[r2SCAN with HSE06 band edges] cubic As1 Ru1 Ta1 (F-43m), Se_As, in the growth that favours it most: ΔE_f(q = +1) with the Fermi energy at the VBM = 0.47 eV, ΔE_f(q = 0) with the Fermi energy at the VBM = 1.79 eV
[r2SCAN+rVV10] tetragonal F2 O2 Te1 (P4/mmm) (remark: The exfoliation energy lies outside the usual range, so it may be wrong): E_exf = 4.3 meV/Å^2, exfoliation energy per atom = 12 meV per atom, exfoliation energy from a more stable stacking = 19.1 meV/Å^2
[r2SCAN with HSE06 band edges] hexagonal Ca1 In2 P2 (P6_3/mmc), V_P, in the growth that favours it most: ΔE_f(q = +1) with the Fermi energy at the VBM = 1.43 eV, ΔE_f(q = 0) with the Fermi energy at the VBM = 1.67 eV, ΔE_f(q = -1) with the Fermi energy at the VBM = 2.10 eV, ΔE_f(q = -2) with the Fermi energy at the VBM = 3.01 eV, ΔE_f(q = -3) with the Fermi energy at the VBM = 4.06 eV
[r²SCAN] cubic C1 Ge1 Mn3 (Pm-3m), (110) surface plane, terminated by a half-occupied layer of Mn, with MnGeC beneath: γ_surf = 1.55 J m-2
[HSE] AgCuIn2S4 (I-42m), (001) surface, ending in half a plane of AgCu over 2 S, from the bulk band edges: E_vac − E_VBM = 5.62 eV
[r²SCAN] Ca4Rh3H12 (Im-3m), (211) surface, ending in H over half a plane of H and Ca2RhH2: E_vac − E_F = 2.67 eV
[HSE] wurtzite ZnO (P6_3mc), nearest-neighbor Cl_O–F_O pair: total spin moment for q = +2 = 0 μ_B
[r2SCAN with HSE06 band edges] tetragonal Be5 Se2 Te3 (I-4m2), V_Te, site 4f at 0 0.5 0.64: transition level ε(+/2+) measured from the VBM = 1.14 eV, transition level ε(+/2+) measured down from the CBM = 1.52 eV, transition level ε(0/+) measured from the VBM = 1.28 eV, transition level ε(0/+) measured down from the CBM = 1.38 eV, transition level ε(-/0) measured from the VBM = 2.41 eV, transition level ε(-/0) measured down from the CBM = 0.25 eV